DFT results

| formula | system | method | remark | result |
|---|---|---|---|---|
| silanol-terminated SiO2 (α-cristobalite, (101) face) with 4.9 single ≡Si–OH sites per nm² | O atom (in C3H9O3Si; bonded to O and C; accepting an H bond from O) of the adsorbed product of the step O-SiMe3* + O3 → O-SiMe2(OOOMe)* (earlier: SiMe3(NMe2) binds at O-H and loses NMe2 as HNMe2), adsorbed at an areal density of 0.61/nm² | r2SCAN on r2SCAN+rVV10 geometries | the product may have lower forms; less sure, as electrons probably drifted into a level that the hole pulls down | final-state partial charge on O from Bader analysis, including the charge of the core hole -0.33 e; screening electrons gained by the adsorbate with the core hole (Bader count, which overstates charge transfer) 0.09 |
| rutile TiO2 | (110) film clamped to the lattice of WO2, space group Imma, the ideal rutile cell's axes a ≤ b | PBEsol | the same calculation in PBEsol on the r2SCAN+rVV10 structure missed its lab check | electronic contribution to the permittivity along a 6.25; optical dielectric constant along the b axis 6.25; optical-frequency dielectric constant for E ∥ c 8.06 |